DFT results

Ga3CoSc3Ge2 (P-62m), +1.5% [1-100] uniaxial strain, lateral dimensions fixed by DFT-PBEsol → calculated band gap Eg 0.00 eV
Ir5V (Cmmm) by OFR2 → calculated band gap Eg 0.00 eV
Y2SiCrO8 (I-4), constrained to the Y2SiMoO8 lattice by RS-DDH → calculated band gap Eg 2.47 eV
Sn2Hg3Se5 (I4/mmm), constrained to the Pb3Sn2Se5 lattice by DFT-HSE06 → calculated band gap Eg 0.00 eV
C4H10N4Se2 (P-1), under 4 GPa by HSE06+D3 → calculated band gap Eg 3.82 eV
Tl4Na4As3P (P1) by DFT-HSE06 → calculated band gap Eg 0.00 eV
SbSeCl (Cm) by HSE06+D3(BJ) → calculated band gap Eg 1.62 eV
In2LiAgTe4 (Aem2) by DFT-r2SCAN → calculated band gap Eg 0.36 eV